Calculated properties

[PBE+D3(BJ)] B₃P₂Sb (space group #156), neutral P vacancy defect (site 1 of 2), 24-atom supercell, referenced to the pure elements (remark: doubtful: it includes the strain energy of another functional's geometry): formation energy = 4.6 eV
[DFT (PBE)] D022 hafnium trialuminide, substitutional Pb impurity at the Al site (site 1 of 2), 1/27 substitution: lattice constant a = 3.967 Å, lattice constant c = 8.974 Å, mean distance from the doped site to its 12 nearest neighbours = 2.998 Å, change in volume per atom = 1.775 %
[PBEsol+D3(BJ)] BiSbTe₃ (space group #160), two-dimensional crystal, 3 monolayers (remark: doubtful): ionization potential = 4.9 eV
[DFT (PBEsol)] ZrCoBi (space group F-43m) (remark: doubtful: it includes the strain energy of another functional's geometry): formation energy = -0.5 eV per atom